{"formula": "SrCaNi(PO4)2", "sg": "P-1", "xc": "Boltzmann equation in r2SCAN+U", "coherence fraction κ_C/κ_L at 300 K (r2SCAN+U, BTE) [%]": 22.00, "mean fractional linewidth ⟨Γ/ω⟩ at T = 300 K from the r2SCAN+U phonon Boltzmann equation [%]": 3.20}
{"formula": "CaCu(SeO3)2", "sg": "C2/c", "xc": "Boltzmann equation in r2SCAN+U", "coherence fraction κ_C/κ_L at 300 K (r2SCAN+U, BTE) [%]": 10.29, "mean relative phonon linewidth at 300 K (r2SCAN+U) [%]": 2.4}
{"formula": "rutile FeF2", "sg": "P42/mnm", "xc": "Boltzmann equation in r2SCAN+U", "coherence fraction κ_C/κ_L at 300 K (r2SCAN+U, BTE) [%]": 3.08, "mean fractional linewidth ⟨Γ/ω⟩ at T = 300 K from the r2SCAN+U phonon Boltzmann equation [%]": 2.57}
{"formula": "schafarzikite-type MnSb2O4", "xc": "Boltzmann equation in r2SCAN+U", "coherence fraction κ_C/κ_L at 300 K (r2SCAN+U, BTE) [%]": 13.70, "mean fractional linewidth ⟨Γ/ω⟩ at T = 300 K from the r2SCAN+U phonon Boltzmann equation [%]": 2.51}